DFT results

When 1/2[1-10](110) slip in NiSi2 [Fm-3m, No. 225] (cut between adjacent atomic planes with a spacing of 1.90 Å) is calculated with r²SCAN, the modulus of the Burgers vector for this slip is 3.809 Å.
We ran r²SCAN on 1/6[11-2](111) slip in GaSb [F-43m, No. 216] (glide set, n = 2×10²⁰ cm⁻³) and found that its modulus of the Burgers vector for this slip is 2.504 Å.
We ran r²SCAN on 1/6[11-2](111) slip in Ir [Fm-3m, No. 225] (ε_zz = +3% (z ∥ plane normal), enthalpy at the corresponding fixed σ_zz) and found that its modulus of the Burgers vector for this slip is 1.570 Å.
We ran r²SCAN on slip by 1/2[1-11] on (110) in WSi2 [I4/mmm] (between atomic planes 2.34 Å apart, under 3% tensile strain along the plane's normal, counting the work against that constant stress) and found that its modulus of the Burgers vector for this slip is 4.514 Å.